First-principles data

| crystal | system | functional | remark | result |
|---|---|---|---|---|
| InGaZnO4 (amorphous) | Ga atom (bonded to 5 O; 3.80 Å from the defect) at interstitial H (charge -1; as H on metal; nearest metals Zn at 1.6 Å, Ga at 1.7 Å, Zn at 3.0 Å, Zn at 3.2 Å and Ga at 3.3 Å) | r²SCAN | not checked against measurements; a learned potential made the glass; usually not the lowest form at this charge; without the cell's charged background, about 0.2 eV higher per unit of positive charge; with the core hole its sign may differ | initial-state Ga 1s core-level binding energy shift relative to the Ga average in the defect-free film 0.09 eV; defect-induced initial-state shift in the Ga 1s binding energy of the same atom -0.04 eV |
| amorphous SiO2 structure of typical density obtained via bond-switching moves | reaction Si-O + HF → Si-F + H-O of one molecule with one Si-O bond, at the top of the reaction barrier for one typical 1.62 Å bond, first shell of attacked Si: 4 O, of departing O: 2 Si, starting angle at O 157° | r2SCAN+rVV10 | the glass is a bond-switching model | Bader charge on the attacked Si atom 3.28 e; Bader effective charge of the departing O atom -1.57 e; Bader charge on the F atom of the molecule -0.81 e; Bader charge of the transferred hydrogen 0.69 e |